Calculated properties

formula & symmetry & system & theory & spin population summed over all Mn atoms [electrons] & spin population summed over all O atoms [electrons] & spin population summed over all Sn atoms [electrons] \\
\hline
rutile SnO2 & P42/mnm & Mn_Sn defect, charge 0, spin 3/2, about D2h symmetry & r2SCAN on HSE06 geometries & 2.91 & 0.06 & 0.03 \\